Calculated properties

1. hydroxylated m-HfO2(-111) slab with 2.3 singly coordinated and 2.3 bridge-bonded OH groups per nm² of surface, surface Hf atom (bonded to H and 6 O; 2.1 Å below the adsorbate-free surface's top heavy atom) beside intact adsorbed AlHMe2, coverage 0.76 per nm²: PBEsol ΔSCF on r²SCAN+rVV10 geometries (remark: its lab check passed, but had no case like this; a bond of the surface opens; less sure for a transition metal in a compound) Hf 4f7/2 core-level shift with respect to the substrate line -0.02 eV